Simulation summary

Q: What does DFT (LDA) give for Co7 Ge3 Si3 Zr4 (R3m, #160)?
A: The DOS within ~0.4 eV of EF is 0.531 states/eV per atom.